When rhombohedral CsTlI3 (R-3, no. 148) is calculated with hybrid DFT (HSE06), the calculated least direct gap is 0.97 eV.

When Si$_{5}$B$_{2}$O$_{13}$ (P1) is calculated with r2SCAN+rVV10, the calculated least direct gap is 6.57 eV.

When AlKHF$_{3}$ (Pmmm) is calculated with hybrid DFT (HSE06), the calculated least direct gap is 8.36 eV.

We ran hybrid DFT (HSE06) on CaB3C4N (P-6m2) and found that its calculated least direct gap is 2.28 eV, its density is 2.15 g/cm³ and its energy above competing phases is 22 meV/atom.